{"formula": "CuPt7Sn8Te8", "sg": "P1", "case": "(101) surface, slab: large", "xc": "DFT-r2SCAN", "adsorption energy of O by r2SCAN [eV]": 0.30, "adsorption energy of CO by r2SCAN [eV]": -0.98, "adsorption energy of O less that of CO by r2SCAN [eV]": 1.27}
{"formula": "Co5Pt4(001) slab", "sg": "C2/m", "case": "slab: large", "xc": "DFT-r2SCAN", "adsorption energy of O by r2SCAN [eV]": 1.37}
{"formula": "Co7Al(111) slab", "sg": "Fm-3m", "xc": "DFT-r2SCAN", "adsorption energy of O by r2SCAN [eV]": -0.66}
{"formula": "Mn2Os3Si(116) slab", "sg": "I4/mmm", "xc": "DFT-r2SCAN", "adsorption energy of O by r2SCAN [eV]": -1.03, "adsorption energy of N by r2SCAN [eV]": -0.93, "adsorption energy of N less that of O by r2SCAN [eV]": 0.10}